crystal	symmetry	case	method	result
InGa2B2Sb5	R3m	-	DFT (r2SCAN)	average DOS within approximately ±0.2 eV of the Fermi level 0.077 states/eV per atom
rhombohedral MnPdTe2	No. 160	2D sheet, 1 ML	DFT (LDA)	average DOS within approximately ±0.2 eV of the Fermi level 0.551 states/eV per atom; spin polarisation near the Fermi level 45.24 %; largest on-site spin moment 3.592 μB